First-principles data

PET-OMat-S (machine-learned potential) gives Rb<sub>2</sub>CaMgSb<sub>2</sub> [P-4m2] a formation energy of -0.68 eV per atom.

optB88-vdW gives Ge<sub>5</sub>Si<sub>3</sub>C<sub>6</sub> [Cm] a density of states within about 0.4 eV of the Fermi level of 0.105 states/eV per atom.